First-principles data

Task: estimate the HSE result for the V_O–H_i center in monoclinic ZrO2 [P21/c, No. 14] (charge -2, spin 1/2, on the O site with 4 Zr at a mean 2.21 Å, about C1 symmetry, nucleus: Zr with 1 H at 2.07 Å and 6 O at 2.07 to 2.31 Å, 3.27 Å from the atom with the most spin) (remark: hardly checked against measurements for such a metal; much of the isotropic part may be the PAW potential's error; the isotropic part is numerically unsure by about 3 MHz; the orbital term is left out, and may be large; the isotropic part lacks core polarization).
Answer: ⁹¹Zr isotropic hyperfine coupling constant 0.66 MHz